Computed values

| Formula | System | Functional | Remark | Result |
|---|---|---|---|---|
| bare amorphous Al2O3 | ligand transfer O* + Hacnac → O-H* + acnac* (acnac = 4-iminopent-2-en-2-olate), which hands acnac to a top Al atom (originally bonded to 3 O), 1.11 nm² cell | r2SCAN+rVV10 | not checked against measurements; one patch of a glass that a learned potential made | activation barrier (from the adsorbed state) 0.21 eV; transition-state energy (relative to the separated reactants) -1.94 eV; reverse barrier 0.54 eV; overall barrier (largest rise from any state to a later one) 0.21 eV |
| crystalline SiO2 in the α-cristobalite form, (101) face, with 4.9 F atoms/nm² | ligand transfer F* + TiBr4 → Br* + TiFBr3, which hands Br to a top Si atom (originally bonded to 3 O and 1 F), 1.63 nm² surface cell | ωB97M-V//r2SCAN+rVV10 | r2SCAN+rVV10 missed its lab check on barriers | activation barrier (from the adsorbed state) 1.33 eV; transition-state energy (relative to the separated reactants) 0.93 eV; reverse barrier (from the adsorbed products) 1.06 eV; overall barrier (largest rise from any state to a later one, desorption included) 1.33 eV |
| a-Si2N2O (1.7 NH2 nm⁻², 3.4 OH nm⁻², 3.4 NH nm⁻²) | etch step (*O)SiF3 + HCl(g) → *OH + SiClF3(g) (HCl breaking the last Si-O back bond; once the site has reacted with 2 HF; the site also has a dative bond to *NH2), the Si atom with initial neighbours F 1.64 Å, F 1.64 Å, F 1.67 Å, N 1.75 Å, O 1.77 Å, cleaving its 1.77 Å bond, 1.18 nm² slab cell | rev-vdW-DF2//r2SCAN+rVV10 | r2SCAN+rVV10 missed its lab check on barriers; a higher saddle may lie on the way; a proton is already shared or passed in the adsorbed state; its edge-sharing tetrahedra may be unusually reactive; one patch of a glass that a learned potential made; one site of one small amorphous model; other bonds change too; the reference surface relaxed to a lower form; the surface is metastable, as it has a lower form | activation barrier (from the adsorbed state) 2.75 eV |
| borophosphosilicate glass (Si28B6P4O75, B:P:Si = 3:2:14) | reaction B-O + H2S → B-SH + H-O of one molecule with one B-O bond, at the bond with the lowest-energy activated complex found | PBE0-D3(BJ) on r2SCAN+rVV10 geometries | barely checked against measurements; the glass is a bond-switching model; probably about 0.2 eV too low, to judge by coupled cluster on molecules; the attacked bond doesn't fully break; a higher saddle may lie on the way | activation barrier (from the molecule's lowest state beside the bond) 1.51 eV |
| bare β-Si3N4(0001) | reaction SiH2(NEt2)2 → SiH2(NEt2)* + NEt2* (dissociative adsorption), 1.50 nm² supercell | r2SCAN+rVV10 | this method missed its lab check on barriers | activation barrier (from the adsorbed state) 2.87 eV; transition-state energy (relative to the separated reactants) -1.17 eV |
| amorphous InGaZnO4 surface with 6.9 OH groups per square nanometer | reaction O-H* + SiCl4 → O-SiCl3* + HCl (first ligand exchange), 1.16 nm² supercell | rev-vdW-DF2//r2SCAN+rVV10 | r2SCAN+rVV10 missed its lab check on barriers; a higher saddle may lie on the way; one patch of a glass that a learned potential made | activation barrier (from the adsorbed state) 0.62 eV; transition-state energy (relative to the separated reactants) -0.29 eV; reverse barrier (from the adsorbed products) 0.81 eV; overall barrier (largest rise from any state to a later one, desorption included) 0.62 eV |
| clean Ge(001)-(2×1) apart from the reaction site | reaction Ga(C2H5)2* → GaC2H5* + H* + C2H4(g) (β-hydride elimination; the group's β H atom goes to a surface Ge atom that is three or more bonds from its site) at the two atoms of one dimer (Ge-Ga(C2H5)2 and Ge-H), 2.56 nm² surface cell | rev-vdW-DF2//r2SCAN+rVV10 | not checked against measurements; the surface rearranged as it relaxed | activation barrier 0.90 eV; reverse barrier (from the adsorbed products) 0.56 eV |
| hydroxylated hexagonal-phase La2O3 (0001) (OH coverage = 10.0 nm⁻²) | reaction OH* + phenol → OPh* + H2O (surface group's replacement), 1.20 nm² surface cell | rev-vdW-DF2//r2SCAN+rVV10 | not checked against measurements; a barrierless path may exist; a higher saddle may lie on the way; the product isn't quite the equation's; the saddle covers only a later part of the step | activation barrier (from an intermediate) 0.05 eV; transition-state energy (relative to the separated reactants) -1.04 eV; overall barrier (largest rise from any state to a later one, desorption included) 0.61 eV |